Computed values

orthorhombic ZnCa4Si3 (Imm2) was studied in r²SCAN, where its density equals 2.63 g/cc, its decomposition energy (negative if stable) equals 31 meV per atom, its cohesive energy of the solid equals 3.50 eV atom⁻¹ and its DOS at the Fermi level equals 0.38 per eV per atom. a cubic Ni2WTa3N(111) slab (Fd-3m) (spin polarization neglected) was studied in PBEsol, where its surface energy equals 2.99 J m⁻². Within r²SCAN, the (111) surface of Co4Sc3Cr2V3O16 (P21) is found to have a surface energy of 1.64 J m⁻². monoclinic WSnO4 (C2/c) was studied in r²SCAN, where its density equals 6.82 g/cc, its decomposition energy (negative if stable) equals 75 meV per atom and its cohesive energy of the solid equals 5.71 eV atom⁻¹. Within r2SCAN+U, monoclinic Ta3HfCu3O11 (C2/c) is found to have a density of 8.43 g/cc and a decomposition energy (negative if stable) of 43 meV per atom. Within HSE06, tetragonal Be8PbAg16Ge7O32 (I-4) is found to have a magnetic moment per atom of 0.00 μ_B/atom. chair graphane (CH) was studied in r2SCAN+D4, where its modulus of elasticity in shear equals 69 GPa and its Young's modulus of elasticity equals 162 GPa. Within r2SCAN+rVV10, NaGaSe2 (I-42d) is found to have an enthalpy of formation of -1.00 eV atom⁻¹. rhombohedral HfNa8O6 (R-3) was studied in r²SCAN, where its density equals 4.00 g/cc, its decomposition energy (negative if stable) equals 54 meV per atom and its cohesive energy of the solid equals 4.03 eV atom⁻¹. tetragonal Al2Mg3As4 (P-42m) was studied in r²SCAN, where its modulus of elasticity in shear equals 37 GPa and its Young's modulus of elasticity equals 93 GPa. Within r²SCAN, orthorhombic CuPd3 (Cmmm) is found to have a volume per atom of 14.2 Å³/atom. a trigonal Si25C23(11-20) slab (P3m1) was studied in r²SCAN, where its surface energy equals 2.38 J m⁻². Within r2SCAN+rVV10, a cubic TiBa2GeO6(210) slab (Pm-3m) is found to have a surface energy of 1.37 J m⁻². orthorhombic Co2Mn3Te (Cmcm) was studied in r²SCAN, where its magnetic moment per atom equals 0.00 μ_B/atom. Within r²SCAN, orthorhombic Co5Th8Si9 (Amm2) is found to have an enthalpy of formation of -0.63 eV atom⁻¹. Within band alignment in G0W0 (on r2SCAN's bands), the (110) surface of Cs3InI4 (Im-3m) (against: Si) (remark: about 0.9 eV more on a face of like energy; the crystal distorts in a learned potential) is found to have an IP (G0W0) of 6.12 eV, an electron affinity χ at the G_0W_0 level of 1.82 eV, a hole barrier height from Si (G0W0, most stable facet) of 0.19 eV and a G0W0 min(CBO, VBO) vs. Si of 0.19 eV.